## TiMnLiO4 [P3_121, no. 152]
r2SCAN+U results
formation energy: -2.63 eV per atom

## YNi2Pd4 [Cmmm]
PBEsol results
remark: the magnetic order is undecided
largest atomic moment: 0.74 μB
magnetisation: 0.18 T
size of the spin polarisation at Fermi level: 69 %
lead of parallel spins over the best other order: 0.0 meV per magnetic atom

## CoFe4B3 [I4/mcm, no. 140], (105)-oriented surface
PBEsol results
surface energy: 3.28 J/m²

## Mn5O8 [R-3]
r2SCAN+U results
shear modulus: 74 GPa
Young's modulus: 192 GPa